Calculated properties

Q: What does HSE06 + spin-orbit coupling give for electrons in BaCuScTe3 [Cmcm, orthorhombic]?
A: The thermoelectric power at 900 K and a carrier density of 1e+18 cm⁻³ is -172 uV/K, the thermoelectric power at 900 K and a carrier density of 1e+19 cm⁻³ is -358 uV/K, the thermoelectric power at 900 K and a carrier density of 1e+20 cm⁻³ is -185 uV/K and the thermoelectric power at 900 K and a carrier density of 1e+21 cm⁻³ is -64 uV/K.

Q: What does HSE06 + spin-orbit coupling give for electrons in HgCd2SeS2 [Cmc2_1, orthorhombic]?
A: The thermoelectric power at 900 K and a carrier density of 1e+18 cm⁻³ is -375 uV/K, the thermoelectric power at 900 K and a carrier density of 1e+19 cm⁻³ is -190 uV/K and the thermoelectric power at 900 K and a carrier density of 1e+20 cm⁻³ is -66 uV/K.

Task: estimate the r2SCAN + spin-orbit coupling result for electrons in CaAl2TiO6 [C2/c, monoclinic] (remark: The electrons are so heavy that they may hop rather than move in bands, which the calculation assumes).
Answer: thermoelectric power at 900 K and a carrier density of 1e+18 cm⁻³ -842 uV/K, thermoelectric power at 900 K and a carrier density of 1e+19 cm⁻³ -644 uV/K, thermoelectric power at 900 K and a carrier density of 1e+20 cm⁻³ -445 uV/K and thermoelectric power at 900 K and a carrier density of 1e+21 cm⁻³ -244 uV/K

Q: What does r2SCAN + spin-orbit coupling give for electrons in IrGa2 [Cmcm, orthorhombic] (remark: The undoped crystal's own electrons and holes change the coefficient by 10 μV/K or more up to 10²¹ per cm³ at 300 K, up to 10²¹ at 600 K and up to 10²¹ at 900 K, and the second set's often at heavier doping and lower temperature too. Those values, of which some even have their sign reversed, hang on the overlap, and on giving electrons and holes the same relaxation time. HSE06 gives these bands no gap)?
A: The thermoelectric power at 900 K and a carrier density of 1e+18 cm⁻³ is 4 uV/K, the thermoelectric power at 900 K and a carrier density of 1e+19 cm⁻³ is 4 uV/K, the thermoelectric power at 900 K and a carrier density of 1e+20 cm⁻³ is 4 uV/K and the thermoelectric power at 900 K and a carrier density of 1e+21 cm⁻³ is 8 uV/K.

Task: estimate the HSE06 + spin-orbit coupling result for electrons in SrGa2Se2S2 [Cccm].
Answer: thermoelectric power at 900 K and a carrier density of 1e+18 cm⁻³ -587 uV/K, thermoelectric power at 900 K and a carrier density of 1e+19 cm⁻³ -392 uV/K, thermoelectric power at 900 K and a carrier density of 1e+20 cm⁻³ -216 uV/K and thermoelectric power at 900 K and a carrier density of 1e+21 cm⁻³ -87 uV/K

Q: What does HSE06 + spin-orbit coupling give for electrons in MgZnSnSe4 [I-4, tetragonal]?
A: The thermoelectric power at 900 K and a carrier density of 1e+18 cm⁻³ is -457 uV/K, the thermoelectric power at 900 K and a carrier density of 1e+19 cm⁻³ is -266 uV/K and the thermoelectric power at 900 K and a carrier density of 1e+20 cm⁻³ is -129 uV/K.

Q: What does r2SCAN + spin-orbit coupling give for holes in YBiTeO6 [P-31c, trigonal]?
A: The thermoelectric power at 900 K and a carrier density of 1e+18 cm⁻³ is 590 uV/K, the thermoelectric power at 900 K and a carrier density of 1e+19 cm⁻³ is 393 uV/K, the thermoelectric power at 900 K and a carrier density of 1e+20 cm⁻³ is 212 uV/K and the thermoelectric power at 900 K and a carrier density of 1e+21 cm⁻³ is 92 uV/K.

Q: What does HSE06 + spin-orbit coupling give for holes in CuNbO3 [P21/c]?
A: The thermoelectric power at 900 K and a carrier density of 1e+18 cm⁻³ is 820 uV/K, the thermoelectric power at 900 K and a carrier density of 1e+19 cm⁻³ is 622 uV/K, the thermoelectric power at 900 K and a carrier density of 1e+20 cm⁻³ is 423 uV/K and the thermoelectric power at 900 K and a carrier density of 1e+21 cm⁻³ is 226 uV/K.

Task: estimate the r2SCAN + spin-orbit coupling result for electrons in LaYO2 [R-3m, rhombohedral] (remark: The undoped crystal's own electrons and holes change the coefficient by 10 μV/K or more up to 10²⁰ per cm³ at 300 K, up to 10²¹ at 600 K and up to 10²¹ at 900 K, and the second set's often at heavier doping and lower temperature too. Those values hang on the overlap, and on giving electrons and holes the same relaxation time. r2SCAN can close a real gap. HSE06 gives these bands no gap).
Answer: thermoelectric power at 900 K and a carrier density of 1e+18 cm⁻³ -16 uV/K, thermoelectric power at 900 K and a carrier density of 1e+19 cm⁻³ -16 uV/K, thermoelectric power at 900 K and a carrier density of 1e+20 cm⁻³ -23 uV/K and thermoelectric power at 900 K and a carrier density of 1e+21 cm⁻³ -62 uV/K

Q: What does r2SCAN + spin-orbit coupling give for holes in monazite-type yttrium orthophosphate (remark: The holes are so heavy that they may hop rather than move in bands, which the calculation assumes)?
A: The thermoelectric power at 900 K and a carrier density of 1e+18 cm⁻³ is 819 uV/K, the thermoelectric power at 900 K and a carrier density of 1e+19 cm⁻³ is 620 uV/K, the thermoelectric power at 900 K and a carrier density of 1e+20 cm⁻³ is 422 uV/K and the thermoelectric power at 900 K and a carrier density of 1e+21 cm⁻³ is 223 uV/K.

Task: estimate the HSE06 + spin-orbit coupling result for electrons in barium molybdate [I4_1/amd, tetragonal].
Answer: thermoelectric power at 900 K and a carrier density of 1e+18 cm⁻³ -646 uV/K, thermoelectric power at 900 K and a carrier density of 1e+19 cm⁻³ -448 uV/K, thermoelectric power at 900 K and a carrier density of 1e+20 cm⁻³ -254 uV/K and thermoelectric power at 900 K and a carrier density of 1e+21 cm⁻³ -91 uV/K

Task: estimate the r2SCAN + spin-orbit coupling result for electrons in orthorhombic perovskite sodium magnesium hydride.
Answer: thermoelectric power at 900 K and a carrier density of 1e+18 cm⁻³ -662 uV/K, thermoelectric power at 900 K and a carrier density of 1e+19 cm⁻³ -466 uV/K, thermoelectric power at 900 K and a carrier density of 1e+20 cm⁻³ -281 uV/K and thermoelectric power at 900 K and a carrier density of 1e+21 cm⁻³ -150 uV/K